Compound & Symmetry & System & Theory & Remark & Result \\
\hline
aqueous cleavage of the Si-O bond of Si(OSiH3)2(O⁻)-OSiH3 (a cluster model of SiO2 in an alkali) by HF with H3O⁺ & - & 1 M pre-complexed etchant, +3 explicit H2O, associative route & ωB97M-V/SMD//B3LYP-D4 & this method missed its lab check & electronic energy of the product complex relative to the isolated reactants -137.4 kJ/mol \\
Al3Ti & #139 & O–vacancy complex (O_i–V_Ti), Strukturbericht D0_22 & r²SCAN & - & relaxation volume in a 256-site supercell 2.7 Å^3; minimum interatomic distance between the defect atom and Al 1.82 angstrom; offset of the O atom from the centre of the vacant lattice site 1.82 angstrom \\
Mo(110)/a-Al2O3/Mo(110) MIM structure with 6.2 added oxygen atoms per nm² & - & Al atom (bonded to 4 O at 1.77 to 1.88 Å; 2.6 Å from the defect's centre; 2.5 Å into the amorphous Al2O3 from the electrode's outer plane) at H on O's site (1.0 Å outside the electrode's outer plane) in a stack & LAK ΔSCF on r2SCAN geometries & atoms' shifts narrowly missed their lab check; one small model of the interface; the stack has a lower, rebuilt form; the frozen core made Al's shifts 12% off in test molecules & Al 2p chemical shift relative to the same atom in the absence of the defect -0.18 eV \\
Pb-doped β-Ga2O3 (C2/m, 1.67% of Ga sites substituted, 6.3×10²⁰ cm⁻³) & - & neutral dopants periodically arranged on Cs sites with 6-fold oxygen coordination, undoped lattice constants from r2SCAN, SOC omitted & LAK on r2SCAN geometries & not checked against measurements; another form is close in energy, and other methods may prefer it; the conduction band edge is ill-defined & spin-down (minority) shift on doping of the lowest branch of the split conduction band edge -0.494 eV; minority-spin spectral weight of the lowest CBM sublevel 55 %; doping-induced shift of the second-lowest level of the split conduction band edge (minority spin) 0.461 eV; spectral weight of the second-lowest CBM-derived level (minority spin) 45 % \\